Simulation summary

With GGA-PBE, we obtain for a (110)-oriented surface of monoclinic Nb₆C₅ (space group C2/m) (slab thickness = 9.1 Å) a workfunction of 3.34 eV.
With GGA-PBEsol, we obtain for a (110) thin film of HfRu (about 11 Å thick, with lithium in place of the outermost hafnium) a workfunction of 3.94 eV.
Calculations on a (001)-oriented surface of Ru₂Sb₂TeS (space group P2₁) (slab thickness = 12.0 Å) with GGA-PBE yield a workfunction of 4.05 eV.
With GGA-PBEsol, we obtain for a (101̄0)-oriented surface of C14 HfAl₂ (slab thickness = 13.5 Å) a workfunction of 3.97 eV.
Calculations on a (001)-oriented surface of B20 MnSi (slab thickness = 4.5 Å) with DFT-LDA yield a workfunction of 4.44 eV.
With GGA-PBE, we obtain for a (101)-oriented surface of CuO (space group P4₂/mmc) (slab thickness = 10.2 Å) a workfunction of 5.46 eV. Experimentally, CuO (C2/c) has a work function of 5.34 eV (photoemission).
With GGA-PBEsol, we obtain for a (110)-oriented surface of LaNiSi (space group I4₁md) (slab thickness = 5.8 Å) a workfunction of 3.31 eV.
With GGA-PBEsol, we obtain for a (112̄0)-oriented surface of PtSeTe (space group P3m1) (slab thickness = 9.8 Å) a workfunction of 4.76 eV.
Calculations on the (001) surface of HfZrN2 (space group Pmmn) (11.0 Å film) with r²SCAN yield a workfunction of 3.65 eV.
Calculations on a sheet of PdNb2S6 (space group C2/m) (2 layers) with rev-vdW-DF2 yield a workfunction of 5.78 eV.
Calculations on a (110)-oriented surface of Au₃CuIn₂ (space group P4mm) (slab thickness = 5.0 Å) with WC yield a workfunction of 4.61 eV.
Calculations on a (101̄0)-oriented surface of NiAs-type SnCu (slab thickness = 7.1 Å) with r²SCAN yield a workfunction of 4.31 eV.
With rVV10, we obtain for a sheet of TaWMoS6 (space group Cm) (2 layers) a workfunction of 5.90 eV.
With r²SCAN, we obtain for a (001) thin film of ThGe₂ (around 10 Å in thickness) a workfunction of 3.54 eV.
Calculations on the (110) surface of Hf2RuNi (space group Fm-3m) (4.5 Å film) with rVV10 yield a workfunction of 4.03 eV.
Calculations on the (10-10) surface of HfZr2N3 (space group P-3m1) (11.1 Å film) with GGA-PBEsol yield a workfunction of 3.83 eV.
Calculations on a (100)-oriented surface of TaAsP (space group C2/m) (slab thickness = 11.9 Å) with GGA-PBE yield a workfunction of 4.78 eV.
With GGA-PBE, we obtain for a (110)-oriented surface of Ti₄CN₃ (space group P4/mmm) (slab thickness = 8.5 Å) a workfunction of 3.15 eV.
With GGA-PBEsol, we obtain for a (10-10) film of Ta2C (about 8 Å thick, with Nb for the outermost Ta) a workfunction of 3.35 eV.
With GGA-PBE, we obtain for a (110)-oriented surface of VB (space group Fm3̄m) (slab thickness = 6.1 Å) a workfunction of 4.26 eV.
Calculations on a 2D slab of TaSnSe₄ (space group P2/m) (2L) with DFT-LDA yield a workfunction of 5.54 eV.
Calculations on a (101̄0)-oriented surface of HfN (space group P6₃/mmc) (slab thickness = 8.1 Å) with GGA-PBEsol yield a workfunction of 3.82 eV. As measured, HfN (Fm-3m) has a work function of 3.7 eV.
Calculations on the (001) surface of Ta (space group Im-3m) (16.4 Å film) with GGA-PBE yield a workfunction of 3.84 eV. Experimentally, it has a work function of 4.15 eV (single crystal, (001) face).
Calculations on a (110)-oriented surface of tetragonal WSi₂ (space group I4/mmm) (slab thickness = 9.1 Å) with GGA-PBEsol yield a workfunction of 4.42 eV. When WSi2 (I4/mmm) is measured, the work function is 4.7 eV (approximate mid-value of reported values).
Calculations on a (010)-oriented surface of marcasite FeTe₂ (slab thickness = 15.6 Å) with RPBE (remark: doubtful) yield a workfunction of 4.62 eV.
Calculations on a 2D slab of Fe₂SSe (space group P4mm) (3L) with DFT-LDA (remark: doubtful) yield a workfunction of 5.05 eV.
With BLYP, we obtain for a (0001)-oriented surface of Cu₃Sn (space group P6₃/mmc) (slab thickness = 8.5 Å) a workfunction of 4.04 eV.
Calculations on a (110)-oriented surface of CrB₄ (space group Immm) (slab thickness = 4.8 Å) with DFT-LDA (remark: doubtful) yield a workfunction of 5.47 eV.
With GGA-PBE, we obtain for a (001)-oriented surface of maslovite (PtBiTe) (slab thickness = 13.5 Å) a workfunction of 4.32 eV.
Calculations on the (111) surface of δ′-LiAl3 (space group Pm-3m) (6.9 Å film) with GGA-PBE yield a workfunction of 3.99 eV.
With GGA-PBE, we obtain for the neutral Sn vacancy in a sheet of SnO (36-atom supercell) a workfunction of 5.15 eV.
Calculations on a (001)-oriented surface of bcc K (slab thickness = 7.8 Å) with r²SCAN yield a workfunction of 2.09 eV. In the lab, K (Im-3m) shows a work function of 2.28 eV (298 K, photoemission).